Computed values

crystal, space group, system, functional, mean electron mass [m_e]
ordered Sn0.5Si0.5O2, Cmmm, at 5 GPa, PBEsol, 0.28